First-principles data

- V$_5$Mo$_3$(110) surface (P4/mmm), 8.5 Å film: HISS WF 4.8 eV
- MnAu$_2$Sn$_6$(001) surface (Immm), 7.1 Å film: r2SCAN WF 4.7 eV
- PdNi$_4$, (110) thin film, about 9 Å thick ({100} on the underlying cubic axes), with Au for the outermost Pd: r2SCAN WF 5.0 eV
- Mg$_5$Sb(100) surface (Cmmm), 11.1 Å film: LDA WF 3.4 eV
- ZrIrPtZn (I-4m2), (100) surface, 8.2 Å film: MGGAC WF 4.3 eV
- CaRhSb$_2$(100) surface (P4/nmm), 10.8 Å film: HSE06 (remark: doubtful) WF 4.1 eV
- ZrTi$_2$VN$_4$(11$\bar{2}$0) surface (R$\bar{3}$m), 6.0 Å film: HSE06 WF 2.9 eV
- Zr3Fe2Rh, (110) film, about 9 Å thick ({110} on the underlying cubic axes), with Ni for the outermost Fe: HSE06 (remark: doubtful) WF 3.8 eV
- IrRhZnSn, (110) thin film, about 9 Å thick, with Pt for the outermost Ir: PBEsol WF 4.9 eV
- MgHf$_2$C(11$\bar{2}$0) surface (R$\bar{3}$m), 8.1 Å film: r2SCAN WF 3.4 eV
- GaBi2 (I4/mmm), (110) surface, 13.2 Å film: HSE12s WF 4.0 eV
- Sc$_5$Sb$_4$S(100) surface (I4/mmm), 4.0 Å film: HSE06 WF 3.8 eV
- UMoC$_2$(001) surface (Pnma), 5.5 Å film: r2SCAN WF 4.8 eV
- SrMg$_2$InSn(100) surface (I4mm), 9.3 Å film: BEEF-vdW (remark: doubtful: the k-mesh, or the interpolation on it, may be too coarse) WF 3.7 eV
- AuCoO$_2$(11$\bar{2}$0) surface (R$\bar{3}$m), 4.3 Å film: LDA+U+SOC WF 5.6 eV
- ScIn$_2$N$_3$(10$\bar{1}$0) surface (P$\bar{3}$m1), 5.6 Å film: r²SCAN+D3(BJ)-ATM WF 5.2 eV
- Sb$_4$STe$_5$, neutral antisite S on the Sb sublattice (SSb) (site 3 of 4) in a sheet, 20-atom cell: rev-vdW-DF2 (remark: doubtful) WF 5.1 eV
- PtV$_2$S$_6$ (C2/m), nanosheet, 2 layers: rVV10 WF 5.7 eV
- Pt$_3$Pd$_7$(100) surface (C2/m), 13.7 Å film: HSE06 WF 5.0 eV
- Mg$_3$Y$_3$AuCu$_2$(10$\bar{1}$0) surface (P$\bar{6}$2m), 6.4 Å film: HSE06 WF 2.9 eV
- TaPd$_3$(001) surface (Pmmn), 14.5 Å film: PBEsol WF 4.9 eV
- FeCo2 (C2/m), (001) surface, 15.8 Å film: r2SCAN WF 4.1 eV
- Nb$_5$S$_2$(110) surface (I4/mmm), 11.8 Å film: r2SCAN WF 4.1 eV
- Nb$_2$WMo(110) surface (P4/mmm), 9.0 Å film: PBEsol WF 4.6 eV
- RuCoNi2 (P-6m2), (11-20) surface, 3.8 Å film: BEEF-vdW WF 4.7 eV
- BaAuSn (P63/mmc), (11-20) surface, 9.4 Å film: r2SCAN WF 3.5 eV
- Ba$_2$PtNi(11$\bar{2}$0) surface (R3m), 4.3 Å film: optPBE-vdW WF 2.9 eV
- SiC(010) surface (Amm2), 12.6 Å film: vdW-DF3-opt2 WF 4.5 eV [experimental value: SiC (phase not stated): work function 3.5 eV (effective Richardson value, thermionic emission)]
- Nb$_2$Cu, (101) thin film, about 8 Å thick: r2SCAN WF 4.2 eV
- Zr$_3$Fe(100) surface (Cmcm), 6.5 Å film: HSEsol (remark: doubtful: the cells may be in different spin or electronic states, so their differences needn't come from the stated change) WF 3.3 eV
- Hf$_2$RhZn(110) surface (P4/mmm), 4.6 Å film: r2SCAN WF 4.3 eV
- LaYCo$_2$(010) surface (Amm2), 10.0 Å film: optB86b-vdW WF 3.3 eV